Task: estimate the hybrid DFT (HSE06) result for Pd6Ge2S (P-62m) (remark: doubtful: it includes the strain energy of another functional's geometry).
Answer: enthalpy of formation -0.54 eV per atom

Q: What does DFT (LDA) give for Zr3Au2Ga (P4/mmm)?
A: The volume per atom is 18.1 Å³ per atom.

Task: estimate the TASK result for Mg6ZrS8 (Fm-3m).
Answer: calculated direct band gap 2.969 eV

Q: What does PET-MAD-S 1.6 (machine-learned potential) give for V6PtAl (Pm-3) (remark: without LO-TO splitting)?
A: The highest Γ-point phonon frequency is 357 1/cm.